Calculations on Cl substituting for Al at the metastable form of the coincidence interface of Al-terminated θ-CuAl2(001) with Ta-terminated WC-type TaN(0001) (lowest-energy site, one solute atom per 1.08 nm², 3:15 surface unit cell match, twist angle 15°, TaN strain 0.1% and -3.7%) with r²SCAN (remark: an idealized interface, with no sites tried inside the TaN; the clean interface may be only metastable) yield a closest Cl-Ta separation at the solute atom of 2.43 Å, a closest Cl-Al separation at the solute atom of 2.94 Å, a closest Cl-N separation at the solute atom of 3.24 Å, a net Bader charge of the Cl solute of -0.85 e and a V_Voronoi of the Cl solute of 18.9 Å^3.
With r²SCAN, we obtain for Cl substituting for Co at the coincidence interface of Si-terminated CoSi2(111) with Ta-terminated WC-type TaN(0001) (lowest-energy site, one solute atom per 0.86 nm², 7:12 surface unit cell match, twist angle 10.9°, TaN strain -2.2% and -2.2%) (remark: an idealized interface, with no sites tried inside the TaN) a closest Cl-Ta separation at the solute atom of 2.40 Å, a closest Cl-Si separation at the solute atom of 2.77 Å, a closest Cl-Co separation at the solute atom of 3.30 Å, a net Bader charge of the Cl solute of -0.79 e, a Hirshfeld spin moment of the Cl solute of 0.00 μB and a V_Voronoi of the Cl solute of 17.5 Å^3.